Computed values

(101)-oriented alpha-cristobalite SiO2 with a silanol number of 4.9 OH/nm2 (all single silanols), reaction O-H* + SiH3(NEt2) → O-SiH3* + HNEt2 (first ligand exchange), 1.63 nm² surface cell
functional: HSE06-D3(BJ)//r2SCAN+rVV10
remark: r2SCAN+rVV10 missed its lab check on barriers
activation energy Ea measured from the adsorbed state: 0.31 eV
ΔETS (vs. separated reactants): -0.53 eV
reverse energy barrier from the product state before desorption: 0.88 eV
overall kinetic barrier (largest E_later − E_earlier over all pairs of states, counting desorption): 0.72 eV

monoclinic HfO2, Nb-Al pair (Nb_Hf–Al_Hf), energetically preferred configuration in each charge state
functional: DD-r2SCAN
remark: its two charges lie on unlike sites or axes; not checked against measurements
acceptor ionization energy (0/1−): 4.51 eV
dε(0/-1)/dP, referenced to the VBM: 22 meV/GPa
rate of change with pressure of EC − ET for the (0/-1) level: -14 meV/GPa